Neutral S on the Se site (S_{Se}) in a sheet of Hf3S3Se2Te (36 atoms per supercell) was studied in HSEsol, where its computed widest gap near the Fermi level equals 1.262 eV and its computed gap between filled and empty levels equals 1.262 eV.
Within B1WC, SC16 gallium arsenide [Pa-3] is found to have a computed widest gap near the Fermi level of 0.301 eV and a computed gap between filled and empty levels of 0.301 eV. Experimentally, GaAs (phase not stated) has a band gap of 1.4 eV (n+ layer, rounded value).